We ran HSE06@PBE on the (11-20) face of trigonal CdHgZn2S4 (space group P3m1) (7.9 Å thick film) and found that its calculated band gap is 2.78 eV. We ran rev-vdW-DF2 on Co_Fe in hexagonal FeNbSe4 (space group P-6m2) (1 in every 4 substituted) and found that its lattice constant a is 3.398 Å, its lattice constant c is 12.16 Å, its mean distance from the doped site to its 6 nearest neighbours is 2.401 Å and its change in volume per atom is -0.018 %. When tetragonal CdMg2ZnSe4 (space group P-42m) is calculated with WC, the bulk modulus is 50 GPa. When Ti_Hf in trigonal Hf2CN (space group P-3m1) (1 in every 18 substituted) is calculated with r2SCAN meta-GGA, the lattice constant a is 3.176 Å, the lattice constant c is 5.487 Å, the mean distance from the doped site to its 6 nearest neighbours is 2.260 Å and the change in volume per atom is -0.876 %. We ran DFT (PBEsol) on Sc2AlN3 (space group P-3m1) and found that its lattice constant a is 3.075 Å, its lattice constant c is 7.474 Å, its density is 4.310 g/cm³, its mean distance to the nearest neighbour is 2.153 Å and its shortest distance between two atoms is 2.103 Å. We ran DFT (PBE) on the (001) face of germanium-I (7.2 Å thick hydrogen-passivated film) and found that its electron affinity is 3.65 eV. We ran r2SCAN meta-GGA on a neutral Si vacancy (site 2 of 2) in HfSi5N8 (space group I-4) (28-atom cell) (remark: doubtful: the cell, or its vacuum, may be too small for this result) and found that its mean outward shift of the defect site's first shell of neighbours is 0.597 Å and its largest shift of a host atom is 1.061 Å. We ran HSE06 hybrid DFT on a 2D sheet of monoclinic MgCdCl4 (space group C2/m) (thickness of 2 layers) and found that its electron affinity is 3.28 eV. We ran DFT (PBEsol) on rhombohedral GaBAsSb (space group R3m) and found that its bulk modulus is 84 GPa. When W2MoSi6 (space group Fmmm) is calculated with DFT (PBE), the lattice constant a is 4.566 Å, the lattice constant b is 7.876 Å and the lattice constant c is 13.70 Å. When S_P in tetragonal NaMnP (space group P4/nmm) (25% S doping) is calculated with r2SCAN meta-GGA, the density of states within about 0.4 eV of the Fermi level is 0.523 states/eV per atom, the spin polarisation near the Fermi level is -13.05 %, the net spin moment of the cell is 9.23 μB and the largest spin moment on one atom is 2.328 μB. When Ta_Ti in tetragonal perovskite lead titanate (16.7% Ta doping) is calculated with DFT (PBE), the calculated widest gap near the Fermi level is 2.091 eV and the calculated gap between filled and empty levels is 0.000 eV. We ran HSE06@PBE on the (100) face of orthorhombic Zn2SeTe (space group Pmn21) (6.2 Å thick film) and found that its calculated band gap is 3.02 eV. Experiment gives bulk ZnSe0.5Te0.5 (alloy, F-43m) a band gap of 2.12 eV. We ran DFT-LDA on the (110) face of cubic LiIrGa2 (space group Fm-3m) (8.5 Å thick film) and found that its density of states within about 0.2 eV of the Fermi level is 0.400 states/eV per atom. We ran r2SCAN meta-GGA on the (100) face of tetragonal Ag2HgSiTe4 (space group I-42m) (12.6 Å thick film) and found that its surface energy is 0.35 J/m2. We ran vdW-DF2 on neutral Nb_Te (next to 3 Nb) in trigonal WNbSe2Te2 (space group P3m1) (24-atom host supercell) and found that its density of states within about 0.4 eV of the Fermi level is 0.309 states/eV per atom.